{"compound": "Si(111), with one CH3 on each top Si atom", "system": "recoil ejection of CH3 from the surface, one run with CH3 recoiling as a unit at an initial 3.687 eV along the outward normal, bound to the surface by 1 C–Si bond, its C starting 0.40 Å below the uppermost atom, 1.15 nm² supercell at 0 K", "method": "r²SCAN molecular dynamics", "displacement of the most displaced slab atom as the departing CH3 clears the surface [angstrom]": 0.27}
{"compound": "hydrogen-terminated Si0.5Ge0.5 (100)-(2×1) with singly capped dimer atoms, modified by adding 0.8 × 10¹⁴ cm⁻² of HCl", "system": "recoil ejection of SiH2 from the surface, one run with SiH2 recoiling as a unit at an initial 6.202 eV along the outward normal, bound to the surface by 2 Si–Si bonds, its Si starting 1.84 Å below the uppermost atom, 1.22 nm² supercell at 0 K", "method": "r²SCAN molecular dynamics", "displacement of the most displaced slab atom as the departing SiH2 clears the surface [angstrom]": 0.63}
{"compound": "bare monoclinic HfO2(-111)", "system": "recoil ejection of Hf from the surface, kick along the outward normal to the Hf atom, which has 6 Hf-O bonds to the surface and lies 0.91 Å below the highest atom, 1.31 nm² cell at 0 K, one trajectory after a recoil of 17.38 eV", "method": "r²SCAN molecular dynamics", "displacement of the most displaced slab atom as the departing HfO2 clears the surface [angstrom]": 0.69}
{"compound": "hydroxylated monoclinic ZrO2(-111), with 4.5 bridging OH per nm²", "system": "recoil ejection of OH from the surface, 6.595 eV center-of-mass recoil of OH along the outward normal, with its O atom 0.39 Å below the highest atom and 2 O-Zr bonds to the substrate, cell area 1.33 nm², T = 0 K, one trajectory", "method": "r²SCAN molecular dynamics", "remark": "the fragment may still share charge with the slab where its flight was stopped", "displacement of the most displaced slab atom as the departing OH clears the surface [angstrom]": 0.90}